formula, space group, functional, unscreened plasma frequency [eV], r.m.s. Fermi speed [×10⁵ m/s], electrical resistivity times electron MFP [×10⁻¹⁶ Ω m²], plasma frequency along the direction where it is lowest [eV], ħω_p (max) [eV], resistivity–mean free path product along the best axis [×10⁻¹⁶ Ω m²]
SrCa8Mg4, No. 139, r2SCAN, 3.41, 4.36, 20.4, 2.82, 4.36, 14.2
ScZr2AlN, P4/mmm, r2SCAN, 3.72, 3.83, 14.8, 3.58, 3.98, 13.1
Ca2SnP, No. 63, r2SCAN+rVV10, 3.11, 6.88, 39.9, 0.60, 4.85, 18.6
Hf3NbZn12, P4/mmm, r2SCAN, 4.18, 4.41, 13.9, 3.62, 4.44, 12.0
TiNi4Rh, No. 191, r2SCAN, 3.56, 2.48, 11.8, 2.93, 3.84, 10.2
Ni2RuRh, No. 8, r2SCAN, 4.97, 3.36, 7.37, 2.76, 5.97, 5.33
V5Ru6Ir, No. 71, r2SCAN, 3.24, 2.76, 15.2, 2.57, 3.83, 11.0
Ag2(PF6)F2, No. 164, r2SCAN, 1.82, 4.73, 70.3, 0.14, 3.14, 23.5
CaCuAgSi2, No. 119, r2SCAN, 5.62, 9.13, 14.4, 5.30, 6.21, 11.8
Ni5Pt2, No. 12, r2SCAN, 5.34, 3.57, 8.00, 5.21, 5.55, 7.73
MgPt, P4/mmm, r2SCAN, 7.49, 10.9, 9.96, 6.33, 8.01, 8.33
La4ON2, No. 166, r2SCAN+rVV10, 2.91, 4.33, 27.0, 1.81, 3.32, 20.4
Y4ZnIn3, No. 123, r2SCAN, 3.11, 4.52, 27.8, 2.56, 3.35, 25.5
Y3Pd4In4, Immm, r2SCAN, 3.90, 4.58, 16.5, 3.24, 4.86, 10.5
Ti2CuGa, P4/mmm, r2SCAN, 4.34, 4.15, 11.9, 3.12, 4.84, 9.64
Mg3Sb, No. 139, r2SCAN, 5.07, 8.43, 17.0, 5.04, 5.08, 16.9